DFT results

hexagonal SrNiO3 [P63/mmc] (+3% uniaxial strain along [1-100]) was studied in DFT-r2SCAN, where its energy difference ΔE with respect to the unstrained lattice equals 5.236 meV atom⁻¹ and its uniaxial stress (tension positive) equals 4.582 GPa.
Within DFT-r2SCAN, Ti4AlC2O [P-6m2] is found to have a bulk modulus B0 of 182 GPa.
Co9AgCu2 [P-1] (P-1 order with 50% unlike pairs) was studied in DFT-PBEsol, where its heat of formation equals 0.21 eV/atom.
Ag2HgSnSTe3 [Cc] was studied in PET-OMAD-S (machine-learned potential), where its lowest zone-center optical phonon frequency (negative if imaginary) equals 17.60 cm⁻¹.
ZnO (-2.4% biaxial strain in the (10-10) plane) was studied in Tersoff (force field), where its energy difference ΔE with respect to the unstrained lattice equals 6.815 meV atom⁻¹ and its mean in-plane stress (negative in compression) equals -3.412 GPa.
Rh3CuZn4 [Cmcm] was studied in DFT-PBEsol, where its average volume per atom equals 13.0 Å³ per atom.
Within DFT-r2SCAN, Sr2Si3 [Cmcm] (+1.2% biaxial strain in the (001) plane) is found to have a longest center-to-vertex distance in the Si coordination polyhedron of 2.420 Å and a (001) out-of-plane strain of -0.654 %.
Within DFT-r2SCAN, Mg2LaBiO6 [R3] (R3 order with 62% unlike pairs) is found to have an average volume per atom of 12.8 Å³ per atom.
Within PBEsol+DMFT, MgMn3Hg2Te6 [C2] is found to have a largest screened d-shell local moment in the paramagnetic phase of 4.825 μB and a largest instantaneous d-shell moment m_inst of 4.843 μB.
Pt6In [R-3] was studied in DFT-HSE06, where its density of states within about 0.2 eV of the Fermi energy equals 0.543 states/eV per atom.
Within MACE-MPA-0 (machine-learned potential), FeGaIn [Pmmm] is found to have a Hill shear modulus of 51.64 GPa, a Hill Young's modulus EH of 128.8 GPa, a Poisson's ratio νH in the Hill approximation of 0.247, a longitudinal acoustic velocity (polycrystalline average) of 4.501 km/s, a S-wave velocity of the polycrystalline material of 2.609 km/s and a θD^el of 331.8 K.
Nb2SSeTe2 [P3m1] was studied in r²SCAN+D3(BJ), where its density of states within about 0.2 eV of the Fermi energy equals 0.907 states/eV per atom, its second-order elastic constant C11 equals 133.5 GPa, its second-order elastic constant C12 equals 38.49 GPa, its second-order elastic constant C13 equals 16.36 GPa, its second-order elastic constant C33 equals 45.74 GPa and its second-order elastic constant C44 equals -11.00 GPa.
CN6O [Pnma] (at 1 GPa) was studied in rev-vdW-DF2, where its median optical transition energy equals 6.104 eV.
Within DFT-r2SCAN, Sr2CoO3H [Immm] is found to have a density of 5.530 g cm⁻³, an average nearest-neighbor distance of 2.052 Å, an a-axis lattice constant of 3.515 Å, a lattice constant b of 3.841 Å, a unit cell dimension c of 12.60 Å and a Co-site bond length averaged over the 6 nearest neighbours of 1.875 Å.
Ag5Cu2Au [P1] was studied in EAM (force field), where its S-wave velocity of the polycrystalline material equals 1.763 km/s and its θD^el equals 234.8 K.
Within DFT-PBEsol, AgCuHgGeTe4 [I-4] (+0.8% uniaxial strain along [110]) is found to have an average volume per atom of 29.6 Å³ per atom.